{"formula": "grain-boundary diffusion of Ru along the Σ11 (113)[1-10] symmetric tilt boundary of fcc Rh", "xc": "DFT (PBEsol)", "remark": "the same calculation in r2SCAN missed its lab check", "substitutional ruthenium energy relative to the most stable ruthenium state there [eV]": 0.00}
{"formula": "Ru diffusion along the coincidence interface of Rh(111) with Ti-terminated TiN(111)", "case": "matched at 16:13 surface cells, rotated by 13.9°, TiN strained by -0.4% and -0.4%", "xc": "DFT (r2SCAN)", "remark": "this method missed its lab check; an idealized interface", "substitutional ruthenium energy relative to the most stable ruthenium state there [eV]": 0.00}